Calculated properties

borophosphosilicate glass with three B and two P to 14 Si (modelled as Si28B6P4O75), reaction P-O + CH3OH → P-OCH3 + H-O of one molecule with one P-O bond, at one 1.57 Å bond picked for a low product, with the attacked P bonded to 4 O, and the leaving O to 1 P and 1 Si at an angle of 151° to the bond, with the molecule beside it, before it reacts / r2SCAN+rVV10 (remark: the glass is a bond-switching model) / distance from the attacked P to the leaving O: 1.56 Å / distance from the attacked P to the molecule's O: 3.71 Å / distance from the molecule's O to the transferred H: 0.98 Å / distance from the leaving O to the transferred H: 4.07 Å